DFT results

## Sc4NiCuSi6 (space group Fmm2)
r2SCAN results
mean formation energy of a set of vacancies: 1.62 eV

## La3IrCd3 (space group Fd-3m)
r2SCAN results
average volume per atom: 28.4 Å³ per atom

## Mg4GeN4 (space group P-1)
HSE06 results
formation energy: -0.69 eV/atom

## Fe5CoGa6 (space group Cmmm)
r2SCAN results
formation energy: -0.08 eV/atom

## olivine-type Mg2SnSe4
r2SCAN results
formation energy: -1.02 eV/atom

## CaZn2P2 (space group P-3m1)
DD-r2SCANH with spin-orbit coupling results
calculated VBM–CBM gap: 1.60 eV

## Hg2TeO5 (space group Pna21)
HSE06 results
calculated minimum direct band gap: 1.86 eV
calculated SOC-corrected band gap: 1.85 eV

## Zr10N8H (space group P-1)
r2SCAN results
G-modulus: 128 GPa
elastic modulus (E): 323 GPa

## WPt2 (space group Immm)
r2SCAN results
average volume per atom: 15.2 Å³ per atom

## BaSrAs3(100) surface (space group Pnna)
r2SCAN results
remark: on the first side of (100), N next to Sr, H to As and Sr
r2SCAN E_act for NH3_ads dissociation: 1.13 eV
NH3 dissociation barrier starting from the gas-phase molecule at the r2SCAN level: 0.51 eV
r2SCAN transition-state energy for NH3 dissociation: 0.509 eV

## Sr2Ag3Sn (space group Pmc2_1)
r2SCAN results
B0: 45 GPa

## PrRh2Zn4(110) surface (space group P4_2/mnm)
r2SCAN results
remark: on (110), next to Rh
r2SCAN E_act for H2_ads dissociation: 0.03 eV
r²SCAN co-adsorption energy of adjacent H2 fragments: -0.61 eV
r2SCAN transition-state energy for H2 dissociation: -0.36 eV

## ordered MgTe0.25Se0.75(10-116) surface (space group R3m), atoms: as cut
r2SCAN results
ionization potential (semilocal DFT): 4.60 eV
semi-local DFT electron affinity (EA): 2.39 eV

## ZrO2 (space group Pca21), Sb on Zr's site
the study of a defect (r2SCAN, against HSE06's band edges) results
formation energy of the defect with the Fermi level at mid-gap, under growth conditions that favour it: 0.54 eV
ΔHf of the defect at EF = E_VBM + Eg/2 on its energetically preferred site, in its most favorable growth limit: 0.54 eV

## lithiowodginite (LiTa3O8), (010) surface plane
r2SCAN results
γ_surf: 1.21 J/m²

## Fe4Zn5 (space group I4/mmm)
r2SCAN results
B0: 126 GPa